[ωB97M-V/C-PCM//B3LYP-D4] aqueous cleavage of the Si-O bond of SiF3-OSi(CH3)3 (a cluster model of a silylated oxide or low-k film) by water, microsolvated by 3 additional waters, in pure water, associative channel (remark: this method missed its lab check; the change with temperature is unreliable; a lower path may exist): log10 of the Eyring rate constant per bond (s⁻¹) in pure water at 80 °C = -0.2, log10 of the Eyring rate constant per bond (s⁻¹) in pure water at 160 °C = 0.9
[r2SCAN meta-GGA] amorphous InGaZnO4 of low density (4.75 g/cm³), Zn atom (bonded to 4 O; 2.86 Å from the defect) at interstitial H (charge -1; as a hydroxyl; nearest metals Zn at 2.6 Å, In at 2.8 Å, In at 2.8 Å, Zn at 2.9 Å and Zn at 3.1 Å) (remark: such values missed their lab check; a learned potential made the glass; it may ionize in a larger cell; metals trap two of the electrons, and in HSE06 such forms are almost never as stable as charge +1): ⁶⁷Zn NQCC (C_Q) = 20.0 MHz, EFG asymmetry parameter η = 0.82
[PBEsol ΔSCF on r2SCAN+rVV10 geometries] α-cristobalite SiO2(101) slab terminated by 2.4 Me3SiO and 2.4 OH groups per nm² of surface, C atom (in C2HF3O2; bonded to 3 F and C) of reacted CF3COOH (turned into C3H4F3O2 (with CH3 from the slab, on Si)), adsorbed at an areal density of 0.61/nm² (remark: its lab check passed, but had no case like this; one of several forms of this termination; other products may be lower): BE(C 1s) relative to E_vac of the surface prior to adsorption (single-line experimental calibration) = 296.89 eV
[RPBE//rev-vdW-DF2] atomic H adsorbate/Ru(10-15) system (remark: the same calculation in rev-vdW-DF2 missed its lab check): energy of formation from H2(g) = -0.53 eV
[HSE06-D3(BJ) on r2SCAN+rVV10 geometries] antiparallel bilayer PtS2 halfway between the AbC AcB and AbC BaC stackings, +4% in-plane biaxial strain, sites labeled bottom to top, uppercase for anions and lowercase for cations (remark: not checked against measurements; sensitive to the layer spacing, which this method didn't relax): total energy minus that of the AbC AcB-stacked structure = 39.89 meV per unit cell
[r2SCAN with HSE06 band edges] monoclinic Al7BN8 in Cm, magnesium interstitial, ordered alloy (remark: a lower state may be missing; the carriers may be the host's own; a further charge may be stable): highest stable charge state = 2 e
[r2SCAN on r2SCAN+rVV10 geometries] bare alpha-Al2O3 (0001), C atom (in C9H24HfN3; bonded to 3 H and C; 3.2 Å above the adsorbate-free surface's top heavy atom; one of 2 alike) of the adsorbed product of the step Hf(NEtMe)4 → Hf(NEtMe)3* + NEtMe*, adsorbed at an areal density of 0.73/nm² (remark: the product may have lower forms): net Bader charge of the carbon atom in the ground state = 0.03 e, net Bader charge of the core-ionized carbon atom, core-hole charge included = -1.10 e, change in adsorbate Bader electron population from the ground state to the core-hole state (overestimates electron transfer) = 0.12, max–min spread in initial-state C 1s chemical shifts among like atoms = 0.23 eV
[PBE0-D3(BJ)] gaseous YCl2(OSiMe3): permanent electric dipole moment = 2.76 D, E_HOMO = -8.22 eV, calculated E_LUMO − E_HOMO = 5.87 eV, zero-point vibrational energy = 306.4 kJ/mol, standard molar entropy S°_m(298 K) = 516 J/(mol K), harmonic wavenumber of the strongest infrared band = 972 cm⁻¹
[r2SCAN meta-GGA] cubic Cu in Fm-3m, cobalt diffusion by exchange with a vacancy, replacing copper, with a copper-site vacancy as its partner: QTAIM charge of Co in the ground-state configuration = 0.20 e, μ(Co) in the lowest-energy state = 1.84 Bohr magnetons, ΔV_rel (ground state) = -3.2 Å3, shortest Co-Cu distance in the lowest-energy state = 2.52 Å
[ωB97X-D3(BJ)] gaseous Co(CO)2(NO)(NCMe)⁺, doublet, cation of: (acetonitrile)dicarbonyl(nitrosyl)cobalt: minimum center–ligand bond length r(Co–C) = 1.949 Å, longest center-to-ligand Co–C distance = 1.972 Å, minimum center–ligand bond length r(Co–N) = 1.823 Å, longest center-to-ligand Co–N distance = 2.006 Å, θ(C–Co–C) = 99 degrees, C-Co-N bond angle (min.) = 101 degrees
[r2SCAN with HSE06 band edges] monoclinic YAl3N4 in Cm, boron atom occupying a nitrogen lattice site, ordered alloy, Wyckoff position 2a, neighbors: 2 Al + 2 Y, mean distance 1.99 Å, elemental reservoirs (remark: not checked against measurements): defect formation enthalpy with the Fermi energy at midgap = 3.36 eV, lowest-formation-energy charge state at midgap = 2 e
[ωB97X-D3(BJ)] gaseous SbHCl⁺, singlet, cation of: chlorohydridoantimony: harmonic frequency ω_1 (of 3 modes, lowest first) = 462 cm⁻¹, harmonic frequency ω_2 (of 3 modes, lowest first) = 696 cm⁻¹, harmonic frequency ω_3 (of 3 modes, lowest first) = 2041 cm⁻¹